{"formula": "CaLaH5", "sg": "R3m", "xc": "r2SCANh", "computed least direct gap [eV]": 2.53, "density [g/cm³]": 3.60, "energy above competing phases [meV/atom]": 24}